formula & space group & case & functional & remark & result \\
\hline
intermetallic TaMo$_{6}$ & Fmmm, No. 69 & +3% strain applied along the [010] axis & EAM (force field) & - & E$_{strained}$ − E$_{unstrained}$ 13.08 meV atom⁻¹; uniaxial tensile stress (negative in compression) 8.847 GPa \\
3C-GeC & - & +3.6% strain applied along the [111] axis & DFT (LDA) & doubtful: it includes the strain energy of another functional's geometry & E$_{strained}$ − E$_{unstrained}$ 37.84 meV atom⁻¹ \\